First-principles data

Compound; Symmetry; Functional; n(Ag 4d) per atom summed over filled states; Ag 4d-band center vs. EF (occupied states) [eV]; n(Au 5d) per atom summed over filled states; Au 5d-band center vs. EF (occupied states) [eV]; n(Zn 3d) per atom summed over filled states; Zn 3d-band center vs. EF (occupied states) [eV]
CaAgAu2Zn4; No. 166; r2SCAN; 9.9; -5.34; 9.8; -4.91; 10; -7.63